## Ag2ZnSnSe3S [Cm]
PET-MAD-S 1.6 (machine-learned potential) results
G_Hill: 15.42 GPa
Young's modulus (Voigt–Reuss–Hill average): 42.03 GPa
polycrystalline Poisson's ratio ν (Hill average): 0.363
speed of sound (longitudinal, polycrystalline): 3.624 km/s
vt (polycrystal): 1.679 km/s
θD from the mean sound velocity: 191.6 K

## BaSr5O2S4 [Cm]
HSE06 hybrid DFT results
theoretical density: 4.146 g cm⁻³
mean nearest-neighbour distance: 2.798 Å
a: 21.40 Å
lattice constant b: 4.059 Å
lattice parameter c: 7.181 Å
lattice angle β of the conventional cell: 109.2 deg

## PtCo2Pd [P4mm]
AM05+SOC results
magnetization M: 1.01 Bohr magnetons per atom

## InGaAlP3 [P63mc]
DFT (PBEsol) results
orientationally averaged effective hole mass (harmonic average): 0.289 mₑ
G_Hill: 40.72 GPa
Young's modulus (Voigt–Reuss–Hill average): 104.0 GPa
C11: 135.9 GPa
C12: 52.97 GPa